trigonal copper germanium selenide (Cu2GeSe3) in P31m | r²SCAN | average interband ε₂ between 800 and 2500 nm: 8.5
monoclinic C6I2F4 in P2_1/c | r2SCAN+rVV10 | conduction-band density-of-states effective mass: 1.2 m_0 | NC (300 K): 3.1e+19 cm^-3 | energy separation between the two lowest conduction bands: 0.05 eV | hole mass: 2.6 m_0 | hole DOS mass mdh: 2.7 m_0 | Nv at 300 K: 1.1e+20 cm^-3